Simulation summary

We ran HSE06 on v_Si^{0} (site 2 of 3) in Ca2TiPt3Si4 in P-4m2 (supercell size: 40 atoms) and found that its density of states within about 0.4 eV of the Fermi level is 0.396 states/eV per atom.
When a slab model of the (010) surface of IrCo (thickness ≈ 8 Å, indexed as {0001} in the underlying hexagonal cell, Ni substituted for the outermost Co) is calculated with PBEsol+DMFT, the largest lasting moment of a d shell in the paramagnet is 0.522 μB, the largest instantaneous moment of a d shell is 1.556 μB and the mass enhancement of the quasiparticles is 1.511.
When Au_Cd in AgCdInSe3 in Cm (substituted fraction x = 1/6) is calculated with HSE06 (remark: doubtful), the substitution energy is 2.27 eV.
We ran HISS on a (010)-oriented ordered Hg0.5Zn0.5S surface in Pna21 (slab thickness = 11.9 Å) and found that its theoretical smallest direct gap is 2.751 eV.